First-principles data

NV (charge state −1) in diamond with a C-13 isotope fraction of 3.55% under an applied strain of (−1, −1, +0.5)%
functional: VASP (PBE) and PyCCE
contact coupling a of ¹³C at C1: 100 MHz
nuclear memories per centre: 1.06
Ramsey time T2*: 0.874 µs
Hahn-echo time T2: 0.278 ms

NV⁻ defect with one side germanium atom in cubic SiC strained by (−2, −2, 0)% and containing 2.24% carbon-13 and 2% silicon-29
functional: VASP (PBE) and PyCCE
contact coupling a of ¹³C at C1: 66.1 MHz
nuclear memories per centre: 0.376
Ramsey time T2*: 2.24 µs
Hahn-echo time T2: 1.47 ms